DFT-r2SCAN run on Sc3O4Br (space group #123) finished: V/N = 14.4 Å³/atom
MS2 run on AlLiRb2F6 (space group #164), -3% biaxial strain in the (11-20) plane finished: calculated electronic band gap = 7.81 eV
rVV10 run on TiLi2Cl6 (space group #148), on the lattice of Li2HfCl6 (remark: without LO-TO splitting) finished: maximum zone-center phonon frequency (no LO-TO splitting) = 351 1/cm
DFT (LDA) run on Ti6NiAs2 (space group P-62m) finished: E_f = -0.75 eV/atom